Calculated properties

| crystal | symmetry | system | method | remark | conduction-band effective mass [m₀] |
|---|---|---|---|---|---|
| MgZn3STeSe2 | Pmm2 | - | MGGAC | - | 0.20 |
| yttrium orthoaluminate | P21/m | - | PBEsol | - | 0.46 |
| LaBiInS4Cl | Cm | - | mBEEF | - | 0.49 |
| MgGaInSe2Te2 | C2 | - | LMBJ | - | 0.25 |
| Au5BiF8 | C2/m | - | PBEsol | doubtful | 0.57 |
| Sn5SSe3Te | R3m | - | N12 | doubtful: the gap is so narrow that the bands may be inverted | 0.15 |
| NaLiZnSe2 | P3m1 | - | r²SCAN | - | 0.17 |
| Li2MgZnSb2 | P-4m2 | - | r²SCAN | doubtful | 0.21 |
| La2SSe2 | Immm | - | r²SCAN | - | 0.70 |
| CsRbAuBr | F-43m | - | PBEsol | - | 0.41 |
| NaLiAl2O4 | R-3m | (1+1) SL | TM | - | 0.51 |
| YLuTi2N2O4 | C2 | - | PBEsol | - | 0.76 |
| YAlO2S | P4mm | - | BLYP | - | 0.43 |
| Pb4SnSe5 | C2/m | - | r²SCAN | doubtful | 0.13 |
| PNO2Br6 | C2/m | - | r²SCAN+D3(BJ) | doubtful | 7.52 |
| MgCd2HgS4 | P3m1 | - | PBEsol | - | 0.11 |